| compound | space group | theory | B_0 [GPa] |
|---|---|---|---|
| RhPd3Zn4 | No. 123 | HSEsol | 176 |
| TiW2C2 | No. 71 | HSE | 276 |
| GeSi11 | Pmm2 | GFN1-xTB (tight binding) | 83 |
| NbTi3Si4 | No. 25 | PET-OMat-S (machine-learned potential) | 141 |